Computed values

Crystal & Symmetry & System & Method & Remark & ²⁷Al isotropic hyperfine coupling constant [MHz] & ²⁷Al dipolar hyperfine coupling b (A∥ = a_iso + 2b) [MHz] \\
\hline
wurtzite AlN & P63mc & K on Al's site, charge -1, spin 1/2, about Cs symmetry, nucleus: Al with 4 N at 1.87 to 1.91 Å, 1.91 Å from the atom with the most spin & DD-PBE0 on HSE06 geometries & the isotropic part lacks core polarization & -21.7 & 0.81 \\
sapphire (Al₂O₃) & - & (Ga_Al + N_O) complex, charge 0, spin 1/2, about C1 symmetry, nucleus: Al with 5 O at 1.84 to 2.02 Å and 1 N at 2.03 Å, 2.03 Å from the atom with the most spin & r2SCAN on HSE06 geometries & the isotropic part lacks core polarization & 1.49 & 3.33 \\